DFT results

3C-SiC (F-43m), Ru on Si's site, 3C polytype, charge +1, spin 1/2, about D2d symmetry, nucleus: C with 3 Si at 1.90 to 1.92 Å and 1 Ru at 1.96 Å, 1.96 Å from the atom with the most spin, mean of 4 alike
functional: r2SCAN on HSE06 geometries
remark: in a test radical the isotropic part was over 25% off the all-electron value
isotropic HFCC for ¹³C: -5.56 MHz
dipolar ¹³C hyperfine coupling constant T (A∥ = a_iso + 2T): 4.16 MHz

cubic diamond (carbon), substitutional Li atom (Li_{C}), charge +1, spin 1, about C3v symmetry, nucleus: C with 4 C at 1.52 to 1.56 Å and 1 Li at 2.06 Å, 1.52 Å from the atom with the most spin, mean of 3 alike
functional: r2SCAN on HSE06 geometries
remark: may be spin-contaminated; in a test radical the isotropic part was over 25% off the all-electron value
isotropic HFCC for ¹³C: -6.28 MHz
dipolar ¹³C hyperfine coupling constant T (A∥ = a_iso + 2T): 1.37 MHz